First-principles data

Within r2SCAN, a Si dangling bond (backed by two C and one N) with added SH near the interface of nitrided SiO2 on 4H-SiC(11-20) (distance 0.7 Å from interface 2 into 4H-SiC) (remark: one site in one model; the site was built around H, so may be tight; a lower structure may be missing; not checked against measurements) is found to have a passivation reaction energy (negative if exothermic) exchanging atoms with orthorhombic S8 and H2 molecules (Fermi level at mid-gap of 4H-SiC) of -1.35 eV and a ΔE_pass for H2S → 1/2 H2 passivation (exothermic < 0), E_F at midgap of 4H-SiC of -1.06 eV.